Computed values

a 2-atom Cu cluster on Si(100)-(2×1), with one Cl on each dimer atom, lowest form found, unreacted with the surface by GGA-PBEsol (remark: the same calculation in r2SCAN+rVV10 missed its lab check; an atom lies within the surface; rests on an intact structure that is metastable against reacting with the surface; a cluster changed between flat and heaped in this method) -> per-atom dissociation energy of the supported cluster into isolated adatoms 0.17 eV, energy to remove one atom from the cluster as an isolated adatom 0.34 eV, energy per atom relative to the bulk metal 1.41 eV, mean adsorption energy per atom relative to free atoms (positive = exothermic) 2.66 eV
a 6-atom Ir cluster on α-cristobalite SiO2(101) with 4.9 Cl per nm², lowest form found, unreacted with the surface by HSE06+D3(BJ)//r²SCAN+rVV10 (remark: the same calculation in r2SCAN+rVV10 missed its lab check; rests on an intact structure that is metastable against reacting with the surface; the program warned about an electronic state) -> per-atom dissociation energy of the supported cluster into isolated adatoms 2.14 eV, mean adsorption energy per atom relative to free atoms (positive = exothermic) 3.69 eV, energy cost of dividing into two surface-bound clusters with 4 and 2 atoms 4.32 eV